{"formula": "Mn2CoZn", "sg": "F-43m", "xc": "MACE-MPA-0 (machine-learned potential)", "shear modulus (Hill average) [GPa]": 50.60, "Young's modulus (Hill average) [GPa]": 134.9, "elastic constant C11 [GPa]": 147.6, "elastic constant C12 [GPa]": 127.8, "elastic constant C44 [GPa]": 125.2, "Poisson's ratio (Hill average)": 0.333}
{"formula": "Cd3Se2S", "sg": "F222", "xc": "DFT-PBEsol", "remark": "doubtful: it relaxed to a cell whose proportions differ from the given one's by over 8%", "shear modulus (Hill average) [GPa]": 15.99, "Young's modulus (Hill average) [GPa]": 43.76, "Poisson's ratio (Hill average)": 0.368, "longitudinal speed of sound in a polycrystal [km/s]": 3.770, "transverse speed of sound in a polycrystal [km/s]": 1.722, "elastic Debye temperature [K]": 192.5}